Compound & Space group & Case & Functional & Result \\
\hline
PtRb$_2$C$_2$ & P$\bar{3}$m1 & - & hybrid DFT (HSE06) & calculated electronic band gap 1.82 eV \\
InNi$_2$Sc$_4$Si$_4$ & C2/m & - & r2SCAN with the coupling to phonons & Sommerfeld coefficient γ (r2SCAN, SOC-corrected where applicable) 10.70 mJ/(mol K²) \\
AlTb$_3$S$_6$ & Cmc2$_1$ & - & Boltzmann equation in r2SCAN+rVV10 & ratio of coherence conductivity κ$_c$ to total lattice thermal conductivity κ$_L$ at room temperature (BTE with the r2SCAN functional) 4.58 %; max-to-min anisotropy ratio of the phonon thermal conductivity at room temperature from r²SCAN BTE calculations 1.34; minimum principal component of κ$_{ph}$(300 K) from the BTE at the r²SCAN level 3.15 W/(m K); ⟨Γ/ω⟩ (phonon BTE, r2SCAN, 300 K) 1.51 %; average κ$_{lat}$ (r2SCAN+vdW, 300 K) 3.86 W/(m K) \\
Bi$_2$Mg$_2$La & P$\bar{3}$m1 & - & DFT (r2SCAN) & formation energy per atom -0.65 eV/atom \\
NbPt6Ga & Fm-3m & - & DFT (r2SCAN) & crystal density 18.06 g/cm3; energy relative to competing phases 62 meV per atom; E$_{coh}$ per atom 5.97 eV/atom; electronic DOS g(E$_F$) 0.30 per eV per atom \\
Bi$_5$KS$_8$ & Cm & - & r2SCAN+rVV10 & bulk modulus B$_0$ 28 GPa \\
GaCo$_2$Fe$_8$ & C2/m & - & DFT (r2SCAN) & formation energy per atom -0.11 eV/atom \\
AlPO$_4$ & I$\bar{4}$ & (112) face & DFT (r2SCAN) & specific surface energy 1.34 J/m^2 \\